{"formula": "C₄F₆I₂Te", "sg": "C2/c", "xc": "rVV10", "min. optical phonon freq. at Γ (imag. as negative) [1/cm]": 21.85}
{"formula": "Ni8AgAu3", "sg": "P-6m2", "xc": "PET-OMat-S (machine-learned potential)", "min. optical phonon freq. at Γ (imag. as negative) [1/cm]": -70.02}